GGA-PBEsol gives tetragonal BaAl₂ (P4/nmm, No. 129) a volume per atom of 28.2 Å³/atom.